Simulation summary

| Compound | Space group | System | Functional | Surface energy [J/m2] |
|---|---|---|---|---|
| Mg3SeS2 | Cc | (010) surface | DFT (r2SCAN) | 0.60 |